DFT results

## OH-terminated a-MoO3 (4.1 OH/nm²) as a model for molybdenum native oxide, reaction [C5H5N]* + Ru(tmm)(CO)3 → [C5H5N]Ru(tmm)(CO)2* + CO (Ru(tmm)(CO)3 = tricarbonyl(trimethylenemethane)ruthenium) at a full inhibitor layer of pyridine (bound by pyridine → C5H4N* + H*; 2.0 per nm²), A = 1.46 nm², P = 10 Pa
transition-state theory on rev-vdW-DF2//r2SCAN+rVV10 results
remark: not checked against measurements; a structure isn't fully relaxed; from a constrained structure, not a true saddle; one patch of a glass that a learned potential made; with estimated vibrations
log10 of the net rate per site in s⁻¹, ignoring competing reactions (150 °C): -19.9
log10 of the net rate per site in s⁻¹, ignoring competing reactions (250 °C): -16.2
log10 of the net rate per site in s⁻¹, ignoring competing reactions (350 °C): -13.6

## bare W(110), reaction W(CO)6 → W(CO)5* + CO* at a full inhibitor layer of aniline (bound by aniline → C6H6N* + ½ H2; 2.7 per nm²), less one molecule per cell,, 1.48 nm² cell
optB88-vdW//r2SCAN+rVV10 results
remark: not checked against measurements; from a constrained structure, not a true saddle; the top may be a constrained point on the way into the layer
transition-state energy (relative to the separated reactants): -0.58 eV
shift of the transition-state energy by the inhibitor (inhibited less uninhibited surface, each at its best site): 3.66 eV